Computed values

Calculations on InVN2Cl2 (Cm) with PBE+D3(BJ) yield a theoretical direct band gap of 1.452 eV.
Calculations on a sheet of HfO2 (+1.2% biaxial strain in its plane) with GGA-PBE yield an E_vac − E_VBM of 7.75 eV.
With GGA-PBE, we obtain for F2 Lu1 N1 P1 Sb1 (#6) ((010) in-plane biaxial strain of +2.4%) a lattice parameter along the a axis of 7.251 Å, a lattice constant b of 3.730 Å, a length of lattice vector c of 8.510 Å, a mass per unit volume of 5.530 g/cm3, an average nearest-neighbor distance ⟨dNN⟩ of 2.167 Å and a smallest first-neighbour distance of lutetium of 2.018 Å.
Calculations on Mo1 Ta1 W2 (#35) (lattice parameters set to TiTaW2 values) with GGA-PBEsol yield an average nearest-neighbor distance ⟨dNN⟩ of 2.729 Å and a ⟨d⟩ from the Mo site to its 14 NNs of 2.942 Å.
With GGA-PBEsol, we obtain for As4 Ga1 Sb3 (#156) (at 2 gigapascals) a lattice parameter along the a axis of 4.694 Å, a length of lattice vector c of 11.38 Å, a mass per unit volume of 5.619 g/cm3, an average nearest-neighbor distance ⟨dNN⟩ of 2.680 Å, a smallest first-neighbour distance of arsenic of 2.615 Å and a d_max from As to its first coordination shell of 2.814 Å.
Calculations on HfPtSiP (P4/nmm) with MACE-MPA-0 (machine-learned potential) yield a ΔHf of -0.63 eV per atom.
Calculations on Hf3ZrO8 (I-42m) (+2% uniaxial strain along [001]) with GGA-PBEsol yield a lattice parameter along the a axis of 5.041 Å, a length of lattice vector c of 10.50 Å, a mass per unit volume of 9.398 g/cm3, an average nearest-neighbor distance ⟨dNN⟩ of 2.062 Å, a smallest first-neighbour distance of oxygen of 2.055 Å and a d_max from O to its first coordination shell of 2.626 Å.
Calculations on C2 Ta1 Zr1 (#166) with GGA-PBEsol yield a near-Fermi-level density of states (DOS, window half-width ≈ 0.4 eV) of 0.279 states/eV per atom.